Computed values

| Compound | System | Method | Remark | lg of the substrate-to-substrate uptake rate ratio, Mo(110) divided by SiO₂, T = 150 °C |
|---|---|---|---|---|
| bare Mo(110) surface relative to amorphous SiO₂ with 4.1 OH nm⁻² | initial uptake of tricarbonyl(trimethylenemethane)ruthenium after the inhibitor acetylacetone (enol) (100 Pa; a layer with a one-molecule gap in each cell wherever it stays), P_prec = 10 Pa | transition-state theory on rev-vdW-DF2//r2SCAN+rVV10 (no better than guessing on published processes) | this method missed its lab check on sticking probabilities; first steps on ideal surfaces, not a film's selectivity; one patch of a glass that a learned potential made; the reference surface relaxed to a lower form; the slab has a lower form; this approach missed its lab check on selectivity; uptake on Mo(110) is rough | -0.2 |